Computed values

Crystal	Symmetry	System	Functional	Remark	Result
fluorite CaF2	-	migration of the silicon interstitial, path: the lowest for long-range travel, charge 0	r²SCAN	a rival form or path lies close; not checked against measurements	migration barrier at a hydrostatic volume change of -1.5% 0.369 eV; migration barrier at a hydrostatic volume change of +1.5% 0.361 eV; migration barrier at -2% biaxial strain in the (001) plane in the most favourable orientation 0.272 eV; migration barrier at +2% biaxial strain in the (001) plane in the most favourable orientation 0.232 eV; migration barrier at -1% strain under uniaxial stress along [110] in the most favourable orientation 0.330 eV; migration barrier at +1% strain under uniaxial stress along [110] in the most favourable orientation 0.299 eV
wurtzite BeO	-	migration of the sodium interstitial, path: the lowest for long-range travel within one plane, charge +1	r²SCAN	not checked against measurements	migration barrier at a hydrostatic volume change of -1.5% 0.607 eV; migration barrier at a hydrostatic volume change of +1.5% 0.597 eV; migration barrier at -2% biaxial strain in the (001) plane 0.402 eV; migration barrier at +2% biaxial strain in the (001) plane 0.790 eV; migration barrier at -1% strain under uniaxial stress along [100] in the most favourable orientation 0.562 eV; migration barrier at +1% strain under uniaxial stress along [100] in the most favourable orientation 0.638 eV
alpha-quartz GeO2	P3121	Co migration by the interstitial mechanism, path: the lowest for long-range travel along one line, charge +2	r²SCAN	a rival form or path lies close; the supercell may bias an open shell's anisotropy; not checked against measurements	migration barrier at a hydrostatic volume change of -1.5% 0.210 eV; migration barrier at a hydrostatic volume change of +1.5% 0.227 eV; migration barrier at -2% biaxial strain in the (001) plane 0.235 eV; migration barrier at +2% biaxial strain in the (001) plane 0.199 eV; migration barrier at -1% strain under uniaxial stress along [100] in the most favourable orientation 0.190 eV; migration barrier at +1% strain under uniaxial stress along [100] in the most favourable orientation 0.209 eV
bixbyite Sc2O3	-	migration of the nitrogen interstitial, path: the lowest for long-range travel, charge +3	r²SCAN	a rival form or path lies close; not checked against measurements	migration barrier at a hydrostatic volume change of -1.5% 0.531 eV; migration barrier at a hydrostatic volume change of +1.5% 0.629 eV; migration barrier at -2% biaxial strain in the (001) plane in the most favourable orientation 0.514 eV; migration barrier at +2% biaxial strain in the (001) plane in the most favourable orientation 0.648 eV; migration barrier at -1% strain under uniaxial stress along [110] in the most favourable orientation 0.547 eV; migration barrier at +1% strain under uniaxial stress along [110] in the most favourable orientation 0.568 eV